Calculated properties

crystal	case	functional	remark	segregation energy from bulk Si [eV]	energy of segregation to the interface from within Si$_{0.5}$Ge$_{0.5}$ [eV]	partition energy in Si$_{0.5}$Ge$_{0.5}$ relative to Si [eV]
P replacing Ge or Si at the interface between Si$_{0.5}$Ge$_{0.5}$ and the Si(111) substrate	1.95×10¹⁴/cm²	HSE06 hybrid DFT	the alloy is an ordered stand-in	0.00	-0.11	0.11